Q: What does r²SCAN give for Zn₂Ga₃ [P3̄m1, No. 164]?
A: The imaginary dielectric function ε_2 (interband only) at 3 eV is 7.7 and the imaginary dielectric function ε_2 (interband only) at 5 eV is 1.9.